DFT results

## S penetration into MnP-type RhSi through its Si-terminated (011) surface, b < a < c convention, S at 1.3 atoms/nm², from its ground-state adsorption site into its ground-state site within 2.15 Å
rev-vdW-DF2 results
remark: not checked against measurements; rough, as the saddle is mainly a motion of other atoms; the saddle leads to a state with a displaced host atom
zero-point correction to the barrier: 0 eV
rate prefactor (300 °C): 2.7e+12 s⁻¹

## oxygen ingress at the (111) face of palladium, most weakly bound O adatom at a coverage of 10.1 atoms/nm² (6 per cell), the rest remaining adsorbed, from its most stable surface site to its most stable subsurface site within 2.15 Å of the surface
rev-vdW-DF2 results
remark: not checked against measurements; the highest saddle may be that of a move along the surface; rough, as the saddle is mainly a motion of other atoms; the saddle leads to a state with another adatom moved
zero-point correction to the barrier: -0.03 eV
rate prefactor (300 °C): 8.6e+12 s⁻¹